Computed values

Ta4CN (P-3m1) by SevenNet-l3i5 (machine-learned potential) → lowest optical phonon frequency at Γ (imaginary shown as negative) 56.59 cm^-1
ThCdNAs (R-3m), +1.5% axial strain in the [11-20] direction by SevenNet-0+D3(BJ) (machine-learned potential) (remark: without LO-TO splitting) → top zone-centre optical mode 553 cm^-1
CsAcTe2 (P63/mmc) by DFT (PBEsol) (remark: without LO-TO splitting) → top zone-centre optical mode 132 cm^-1
MgInAlO4 (R3m) by DFT (PBEsol) → bulk modulus 166 GPa
CsYIn2I5Br (P1) by HSE06 hybrid DFT (remark: doubtful: it includes the strain energy of another functional's geometry) → E_mix (ref. CsYIn2Br6 and CsYIn2I6, both R3) -0.399 meV per atom
YScPdCu (Amm2) by PET-OMat-S (machine-learned potential) (remark: without LO-TO splitting) → top zone-centre optical mode 188 cm^-1
Cd2Ta2O7 (Fd-3m) by r²SCAN+D3(BJ)-ATM → low-frequency dielectric constant 99.0
Ba5SrS2Se4 (C2/m) by BEEF-vdW → formation energy -2.18 eV per atom
Zn3CdSSe2Te (P1), +0.8% axial strain in the [001] direction by PET-MAD-S 1.6 (machine-learned potential) → atomic volume 24.8 Å³ per atom
BaZnTe2O7 (Ama2), -3% biaxial strain in the (001) plane by DD-r²SCANH → calculated band gap 4.83 eV
BaSrAsI (R3m), (11-20) plane strained biaxially by +0.8% by DFT (PBEsol) (remark: without LO-TO splitting) → top zone-centre optical mode 146 cm^-1
Nb6C2ON3 (Cm), (001) plane strained biaxially by -1.2% by r²SCAN+SOC → D(E) averaged from about 0.4 eV below to about 0.4 eV above E_F 0.147 states/eV per atom, strain energy 5.928 meV per atom, average in-plane normal stress (+ tensile, − compressive) -6.918 GPa
SrZnOTe (P63mc) by SevenNet-l3i5 (machine-learned potential) → atomic volume 24.0 Å³ per atom
RuPdGaAl (F-43m) by optB88-vdW → atomic volume 14.1 Å³ per atom
Ga2AlInAs3Sb (Cm) by GW (G0W0 from HSE06) → calculated direct band gap 1.168 eV
Bi2ZrO5 (Cmc21) by DFT (PBEsol) → low-frequency dielectric constant 27.5
Al2SiGeTe6 (Cm) by optB86b-vdW → formation energy -0.25 eV per atom
Bi2AlO4F (C2/m) by B1WC → calculated band gap 4.04 eV
Zr5Ru (Cmmm) by r²SCAN+SOC → atomic volume 21.3 Å³ per atom
Rb3TaS2Se2 (Fmm2) by r²SCAN+D3(BJ) → calculated direct band gap 2.740 eV
CsRbLi4BiSb (Pmm2) by r2SCAN meta-GGA (remark: without LO-TO splitting) → top zone-centre optical mode 389 cm^-1
Nb3Ru (Fm-3m), under 15 GPa by HISS → calculated band gap 0.00 eV
VSn (Cmmm) by HSE06 hybrid DFT → atomic volume 19.4 Å³ per atom
AgCuF6 (P312), shear strain of +3.6% between the [11-20] and [1-100] directions by DFT (PBEsol) (remark: without LO-TO splitting) → top zone-centre optical mode 501 cm^-1
Ta5Cu (Cmmm) by DFT (PBEsol) → room-temperature resistivity 37.6 μΩ-cm
V2PtS4Se2 (P3m1) by PBEsol+DMFT → largest local d moment surviving at long times in the paramagnet 0.877 Bohr magnetons, largest instantaneous d-electron local moment 1.948 Bohr magnetons, quasiparticle mass enhancement 1/Z 1.720
TaTi2C2N (P3m1) by MACE-MPA-0 (machine-learned potential) (remark: without LO-TO splitting) → top zone-centre optical mode 653 cm^-1
ScGaN2 (R-3m), at 2.5 GPa by r2SCAN meta-GGA → lattice parameter a 3.107 Å, c-axis length 14.81 Å, ρ_calc 5.739 g/cm^3, average nearest-neighbor distance ⟨d_NN⟩ 2.163 Å, distance from scandium to the closest atom in its first coordination shell 2.209 Å, distance from scandium to the furthest atom in its first coordination sphere 2.209 Å
MgCdSi2As4 (I-4) by HSE06 hybrid DFT → atomic volume 23.7 Å³ per atom
Y2RuNi3 (R-3m) by HSE06 hybrid DFT → bulk modulus 137 GPa
InGaSb2O8 (P-1) by HSE06 hybrid DFT → calculated band gap 2.94 eV
Mg2ScCu3 (P4/mmm), in the unit cell of Mg2ScPd3 by HSE06 hybrid DFT → calculated band gap 0.00 eV